Simulation summary

Within r2SCAN+rVV10 with HSE06 band edges, an orthorhombic BaH2(011)/cubic CdTe(110) stack is found to have a valence-band offset (BaH2 minus CdTe) of -1.46 eV and a conduction-band offset (BaH2 minus CdTe) of 1.13 eV. Within r2SCAN+rVV10 with HSE06 band edges, Mo(110)/LaAlO3(11−20) is found to have an electron barrier height of 1.39 eV. GeMoO4 [C2/m] was studied in DFT-PBEsol, where its shear modulus equals 123 GPa and its elastic modulus equals 317 GPa. Within a learned potential, on a structure that it relaxed and DFT didn't, NiSrO3 [Pnma] (partner: Pt(111)) is found to have a MLIP work of adhesion W_ad with Pt(111) (MLIP-relaxed structure, no DFT relaxation) of 0.82 J/m², a wetting ratio with Pt(111) from a machine-learned potential (structure relaxed with that potential, not with DFT) of 0.19 and a γ_int with Pt(111) (MLIP energy and relaxation, not DFT-relaxed) of 2.26 J/m². Within r2SCAN+rVV10, Fm-3m CaS(100) on Fd-3m Ge(100) is found to have a work of separation of 0.948 J/m², a minimum interfacial distance of 2.51 Å and a potential step due to the interface dipole of -1.85 eV. Within r2SCAN+rVV10, the hexagonal TiB2(0001)/cubic Au(111) interface, coincidence cell 2 is found to have a work of separation of 4.28 J/m², a minimum interfacial distance of 2.59 Å and a contact potential of -0.356 eV. Pd3Ti on amorphous Al2O3 was studied in r2SCAN with HSE06 band edges (remark: a learned potential made the glass; doubtful), where its hole barrier height equals 3.84 eV. In0.5625Ga0.4375As0.0625Sb0.9375/AlAs1−xSbx (x = 0.6875) on In0.125Al0.875Sb(001) was studied in HSE06 + SOC, where its conduction-band offset (AlAs0.3125Sb0.6875 minus In0.5625Ga0.4375As0.0625Sb0.9375) equals 0.497 eV, its valence-band offset (In0.5625Ga0.4375As0.0625Sb0.9375 minus AlAs0.3125Sb0.6875) equals 0.504 eV, its calculated band gap E_g of In0.5625Ga0.4375As0.0625Sb0.9375 equals 0.190 eV and its calculated band gap E_g of AlAs0.3125Sb0.6875 equals 1.19 eV. Within HSE06 + SOC, Si1−xGex (x = 0.9375)/Si1−xGex (x = 0.65625) on Ge(001) is found to have a conduction-band offset (Si0.34375Ge0.65625 minus Si0.0625Ge0.9375) of -0.183 eV, a valence-band offset (Si0.0625Ge0.9375 minus Si0.34375Ge0.65625) of 0.160 eV, a calculated band gap E_g of Si0.0625Ge0.9375 of 0.760 eV and a calculated band gap E_g of Si0.34375Ge0.65625 of 0.737 eV. Within HSE06 + SOC, In0.375Ga0.625As0.8125Sb0.1875/AlAs1−xSbx (x = 0.5) on InP(001) is found to have a conduction-band offset (AlAs0.5Sb0.5 minus In0.375Ga0.625As0.8125Sb0.1875) of 0.804 eV, a valence-band offset (In0.375Ga0.625As0.8125Sb0.1875 minus AlAs0.5Sb0.5) of 0.257 eV, a calculated band gap E_g of In0.375Ga0.625As0.8125Sb0.1875 of 0.505 eV and a calculated band gap E_g of AlAs0.5Sb0.5 of 1.57 eV. Within r2SCAN+rVV10, the cubic Cu(110)/orthorhombic MoO3(100) interface (remark: this method failed a lab check: work of separation) is found to have a work of separation of 1.28 J/m². Within r2SCAN+rVV10, the tetragonal Hf3Si2(110)/monoclinic MgV2O6(201) interface is found to have a minimum interfacial distance of 2.04 Å and a potential step due to the interface dipole of -1.81 eV. Within DFT-r2SCAN, Li on SiGe(110) is found to have an interface energy E_int of -1.24 J/m². Within r2SCAN+rVV10, the tetragonal LaOBr(001)/cubic BaSnO3(100) interface is found to have a work of separation of 0.453 J/m², a minimum interfacial distance of 2.90 Å and a potential step due to the interface dipole of -1.10 eV. the cubic NdSe(100)/cubic GaSb(110) interface was studied in r2SCAN+rVV10 (remark: this method failed a lab check: work of separation), where its work of separation equals 1.12 J/m². Within r2SCAN+rVV10 with HSE06 band edges, Aem2 Bi2TeO5(100) on Pbca PdS2(001) is found to have a valence-band offset (Bi2TeO5 minus PdS2) of -0.825 eV and a conduction-band offset (Bi2TeO5 minus PdS2) of 1.36 eV.